First-principles data

At the r2SCAN with HSE06 band edges level, gallium on the aluminum site (Ga_{Al}) in ordered In₀.₅Al₀.₅P in No. 115 shows a stable dopant charge state q (the only one) of 0.00 e.

At the PBEsol on HSE06 geometries level, a silicon–silicon defect pair (Si_{N}–Si_{N}) in β-Si₃N₄ (charge +1, spin 1/2, on the N site with 3 Si at a mean 1.73 Å and the N site with 3 Si at a mean 1.73 Å, about C3 symmetry, nucleus: N with 3 Si at 1.71 to 1.73 Å, 5.42 Å from the atom with the most spin, mean of 3 alike) (remark: this charge is never the stable one) shows an isotropic hyperfine parameter A_iso of ¹⁴N of 0.52 MHz, a ¹⁴N dipolar HFCC A_dip (A∥ = A_iso + 2A_dip) of 0.28 MHz, an e²Qq/h (¹⁴N) of -2.09 MHz and a ∫(ρ↑ − ρ↓) dV over the atom's Voronoi cell of 0.005 electrons.

At the TASK level, the H interstitial near the amorphous Al₂O₃/bixbyite In₂O₃(001) interface (depth 7.3 Å in bixbyite In₂O₃ (from interface 1), 1 O neighbours at q = +1, 2 In neighbours at q = -1) (remark: one site in one model; its depth differs with its charge; the same calculation in HSE06 missed its lab check) shows an effective correlation energy U (negative for negative-U behavior), charge state 0 of -3.21 eV.

At the r2SCAN-D4//ωB97X-D3(BJ) level, the gas-phase dissociative ionization e⁻ + ScCl3(NMe3) → ScCl2(NMe3) + Cl⁺ + 2 e⁻ (remark: not checked against measurements) shows a thermochemical threshold at 0 K of 18.47 eV.

According to RPBE on rescaled r2SCAN geometries, a free-standing wire, 0.74 nm across and running along [21̄1̄0], of Re in No. 194 (8 atoms per unit cell) (remark: partly reconstructed from the ideal cut) has a Fermi-level DOS per atom of 1.23 states/(eV atom).

At the rev-vdW-DF2 level, Al(C2H5)2(acac) adsorbed on Al/Cu-terminated θ-CuAl2(101) (acac: acetylacetonate) (remark: this method missed its lab check on binding energies) shows a harmonic-oscillator adsorption free energy at 10 Pa, 200 °C of 0.35 eV, a harmonic-oscillator adsorption free energy at 10 Pa, 300 °C of 0.68 eV and a harmonic-oscillator adsorption free energy at 10 Pa, 400 °C of 1.01 eV.

According to r2SCAN, a carbon interstitial (Cᵢ) in monoclinic ZrO₂ (total magnetization (μB): 0 for q = +4, 1 for q = +3, metastable minimum for q = +3) (remark: one charge is never the lowest (negative U)) has a mass-weighted displacement ΔQ between charge states +4 and +3 of 2.35 amu^½ Å and a maximum displacement of any atom between the q = +4 and q = +3 geometries of 0.27 angstrom.

According to HSE06-D3(BJ)//r2SCAN+rVV10, the reaction H2S(g) → SH* + H* (dissociative adsorption; SH goes to the Ga atom and H to the Sb atom) at two bonded surface atoms (bare Ga and bare Sb) on clean (110) surface of GaSb (1.58 nm² supercell) (remark: r2SCAN+rVV10 missed its lab check on barriers) has a transition-state energy relative to the adsorbed state of 1.13 eV, an E_TS relative to separated reactants of 0.24 eV and an activation energy for the back reaction of 1.12 eV.